Calculated properties

Crystal & Space group & Case & Method & Remark & Result & lab value \\
\hline
GeSi2O6 & C222 & - & PET-MAD-S 1.6 (machine-learned potential) & - & volume 14.5 Å³/atom & - \\
FeCl2 & C2/m, No. 12 & - & r²SCAN+rVV10 & not the ground state & largest spin moment on one atom 3.591 μB & FeCl2 (hexagonal, R-3m): ordered moment 4.4 μB (for Fe, neutron diffraction) \\
ScCu2InO4 & C2/m & +3% uniaxial strain along [001], other dimensions held & GGA-PBEsol & - & mean distance to the nearest neighbour 1.911 Å & - \\
SnSi3 & P-4m2, No. 115 & - & HSE & - & computed band gap 0.79 eV & - \\